First-principles data

Compound & System & Theory & Remark & (3+/5+) CTL above the VBM [eV] \\
\hline
beta-Ga2O3 & substitutional S impurity at the O site complexed with a substitutional Si impurity at the Ga site (SO–SiGa) & PBE0 & S_O–Si_Ga(+5) has rearranged away from the named sites; S_O–Si_Ga(+5) may not be converged; the host may rearrange around S_O–Si_Ga(+5) & 1.37 \\